Calculations on BaAuAl2Ge in I4mm, no. 107 with DFT (PBEsol) yield a B0 of 71 GPa.